1. BeGeN2 (space group No. 33), C_N defect, at (0.09, 0.63, 0.39), Wyckoff 4a: r²SCAN with HSE06 band edges no. of unpaired electrons for defect charge +1 0.00, no. of unpaired electrons for defect charge 0 1, no. of unpaired electrons for defect charge -1 0.00